formula; space group; case; theory; remark; net spin on the atom (in its Voronoi cell) [electrons]
4H-SiC; P63mc; Mg–B defect pair (Mg_Si–B_C), 4H polytype, charge 0, spin 1/2, on the hexagonal site of Si and the quasi-cubic site of C, about C1 symmetry, nucleus: Si with 4 C at 1.86 to 1.89 Å, 1.86 Å from the atom with the most spin, the higher in isotropic coupling's size of 2 such; PBEsol on HSE06 geometries; this charge is never the stable one; 0.007